First-principles data

## a-SiO<sub>2</sub> (4.1 OH/nm²), bis(tert-butylimido)bis(dimethylamido)molybdenum adsorbed, 1.45 nm² slab cell, gas phase at 10 Pa
transition-state theory on optB88-vdW//r2SCAN+rVV10 results
remark: not checked against measurements; one patch of a glass that a learned potential made; the slab has a lower form
log10 θ<sub>eq</sub> of the intact molecule at 250 °C, neglecting reactions: -2.5